At the r2SCAN level, H$_{6}$K$_{3}$Pt in Cmmm shows an ω$_{max}$(Γ) without LO-TO splitting of 2180 cm⁻¹, a min. optical phonon freq. of 45 cm⁻¹ and a H vibrational wavenumber (in phase with its own images) of 1187 cm⁻¹.